Calculated properties

## the aqueous cleavage of the Sn-O bond of Sn(OH)3-OSn(OH)3 (a cluster model of SnO2) by F⁻, 4 further explicit waters, etchant at 1 mol/L, a path on which the metal first binds the new group
LC-ωPBE-D3(BJ)/SMD//B3LYP-D4 results
remark: this method missed its lab check; the metal has fewer neighbors than in many solids, so may react far more easily than its film; the metal may hold too few waters; ωB97M-V's barriers on metals are below measured ones; forms with a further bridge, which can be much lower, were left out
Gibbs energy barrier at 25 °C (largest rise from the reactants or any minimum reached first): 53.3 kJ/mol
log10 of the Eyring rate per bond in s⁻¹ (25 °C, 1 mol/L of etchant): 3.5

## the aqueous cleavage of the V-O bond of VO(OH)2-OVO(OH)2 (a cluster model of V2O5) by OH⁻, 3 further explicit waters, etchant at 1 mol/L, hydrolysis
ωB97M-V/C-PCM//B3LYP-D4 results
remark: this method missed its lab check; the metal has fewer neighbors than in many solids, so may react far more easily than its film; the metal may hold too few waters; ωB97M-V's barriers on metals are below measured ones; forms with a further bridge, which can be much lower, were left out
Gibbs energy barrier at 25 °C (largest rise from the reactants or any minimum reached first): 35.5 kJ/mol
log10 of the Eyring rate per bond in s⁻¹ (25 °C, 1 mol/L of etchant): 6.6

## H3PO4-assisted hydrolysis of the Si-Br bond of Si(SiH3)3-Br (cluster model of halogen-etched Si) in water, extra explicit waters: 3, etchant: 1 M, mechanism: direct (no adduct), path: alternative to the lowest found
ωB97M-V/SMD//B3LYP-D4 results
remark: this method missed its lab check
Gibbs energy barrier at 25 °C (largest rise from the reactants or any minimum reached first): 50.8 kJ/mol

## low-k OSG Si-O scission by HF with HCl (aqueous, cluster model Si(CH3)3-OSiH3), with 3 extra waters treated explicitly, 1 mol L⁻¹ preassembled etchant, direct pathway involving no adduct
r2SCAN-D4/SMD//B3LYP-D4 results
remark: this method missed its lab check
Gibbs energy barrier at 25 °C (largest rise from the reactants or any minimum reached first): 86.6 kJ/mol
log10 of the Eyring rate per bond in s⁻¹ (25 °C, 1 mol/L of preassociated etchant): -2.4

## the aqueous cleavage of the Si-C bond of Si(OSiH3)3-CH3 (a cluster model of a low-k organosilicate) by water, 3 further explicit waters, in pure water, an alternative to the lowest path found, associative path
ωB97M-V/SMD//B3LYP-D4 results
remark: this method missed its lab check
Gibbs energy barrier at 25 °C (largest rise from the reactants or any minimum reached first): 210.8 kJ/mol

## aqueous oxidation of the Ge-H bond of GeH(GeH3)2-H (a cluster model of germanium) by H2O2 with NH3, 3 extra explicit H2O, preassociated etchant at 1 mol/L, concerted oxidation
PBE0-D3(BJ)/SMD//B3LYP-D4 results
remark: this method missed its lab check; B3LYP-D4 and ωB97M-V disagree, so the saddle may be misplaced; ωB97M-V's barriers for Ge and SiGe are far above those from measured etch rates
Gibbs energy barrier at 25 °C (largest rise from the reactants or any minimum reached first): 125.7 kJ/mol
log10 of the Eyring rate per bond in s⁻¹ (25 °C, 1 mol/L of preassociated etchant): -9.2

## aqueous cleavage of the Si-N bond of Si(NHSiH3)3-NH2 (a cluster model of silicon nitride) by water (helped by acetic acid), 3 added explicit waters, c(etchant) = 1 mol/L, associative path instead of the lowest path located
ωB97M-V/SMD//B3LYP-D4 results
remark: this method missed its lab check; ωB97M-V's Si-N barriers are far below those from measured etch rates
Gibbs energy barrier at 25 °C (largest rise from the reactants or any minimum reached first): 41.4 kJ/mol

## aqueous cleavage of the Si-H bond of SiH(SiH3)2-H (a cluster model of silicon) by HO2⁻ (keeping its O-O bond), associative attack at 1 molar etchant, with 3 more water molecules included explicitly
r2SCAN-D4/SMD//B3LYP-D4 results
remark: this method missed its lab check
Gibbs energy barrier at 25 °C (largest rise from the reactants or any minimum reached first): 55.4 kJ/mol
log10 of the Eyring rate per bond in s⁻¹ (25 °C, 1 mol/L of etchant): 3.1